With HSE06 hybrid DFT, we obtain for Mg substituting for Al (site 4 of 5) in In3Al5N8 [Cm] (1 in 10) (remark: doubtful) a net magnetic moment of the simulation cell (spin only) of 1 Bohr magnetons.